the (50-54) twin boundary in WC-type TaN; r2SCAN (remark: not checked against measurements; a lower structure may exist); work of separation to the crystal's plain, relaxed faces 3.94 J/m²
the Σ21 (4-21)[11-2] symmetric tilt grain boundary in rock-salt ZrN; r2SCAN (remark: not checked against measurements); work of separation to the crystal's plain, relaxed faces 2.64 J/m²; work of cleaving the perfect crystal on the boundary's planes 4.78 J/m²
Σ19 (116)[1-10] symmetric tilt grain boundary in rock-salt TiN; r2SCAN (remark: not checked against measurements); work of separation to the crystal's plain, relaxed faces 1.72 J/m²; work of cleaving the perfect crystal on the boundary's planes 4.22 J/m²
the Σ13 (320)[001] symmetric tilt grain boundary in rock-salt TaC; r2SCAN (remark: not checked against measurements); work of separation to the crystal's plain, relaxed faces 3.72 J/m²; work of cleaving the perfect crystal on the boundary's planes 5.86 J/m²
beta-Sn [010](101) STGB; r2SCAN (remark: not checked against measurements; r2SCAN puts another bulk phase lower); work of separation to the crystal's plain, relaxed faces 0.79 J/m²
Al (fcc) Σ=3 asymmetric tilt boundary, GB planes (55-1)/(117), rotation axis [1-10]; r2SCAN (remark: not checked against measurements); work of separation to the crystal's plain, relaxed faces 1.83 J/m²; work of cleaving the perfect crystal on the boundary's planes 2.24 J/m²
Σ33(225) symmetric tilt grain boundary with a [1-10] tilt axis in BCC Ta; r2SCAN (remark: not checked against measurements; may depend on the cell's size); work of separation to the crystal's plain, relaxed faces 4.82 J/m²
Σ11 (995)/(-3 -3 13)[1-10] asymmetric tilt grain boundary in diamond-cubic Si; r2SCAN (remark: not checked against measurements); work of separation to the crystal's plain, relaxed faces 2.78 J/m²; work of cleaving the perfect crystal on the boundary's planes 3.55 J/m²
[1-100]-tilt (11-25) symmetric grain boundary in hexagonal close-packed hafnium; r2SCAN (remark: not checked against measurements; a lower structure may exist; may depend on the cell's size); work of separation to the crystal's plain, relaxed faces 3.50 J/m²
Σ7 (321) twin boundary in B20 CoSi; r2SCAN (remark: not checked against measurements; r2SCAN probably overstates its magnetism); work of separation to the crystal's plain, relaxed faces 3.21 J/m²
[1-10]-axis Σ3 (110)/(114) asymmetric tilt CSL boundary in Fe (bcc); r2SCAN (remark: not checked against measurements; r2SCAN probably overstates its magnetism; a lower structure may exist); work of separation to the crystal's plain, relaxed faces 3.96 J/m²
the Σ19 (331)[1-10] symmetric tilt grain boundary in rock-salt TiC; r2SCAN (remark: not checked against measurements); work of separation to the crystal's plain, relaxed faces 7.02 J/m²; work of cleaving the perfect crystal on the boundary's planes 9.07 J/m²